Calculated properties

indium aluminum nitride (In₃AlN₄) in P4̄3m
functional: revPBE
ΔH_f: -0.2 eV per atom